First-principles data

## Sn2Cd2Se3Te (space group C2/m)
GGA-PBEsol results
E_form: -0.40 eV atom⁻¹

## Ta2Ir5RuAl4 (space group I4/mmm)
GGA-PBEsol results
E_form: -0.82 eV atom⁻¹

## CdGeCl4 (space group C2/m)
r2SCAN+rVV10 results
E_form: -1.12 eV atom⁻¹

## Ag2Ge4O9 (space group Pca21)
r²SCAN results
E_form: -1.39 eV atom⁻¹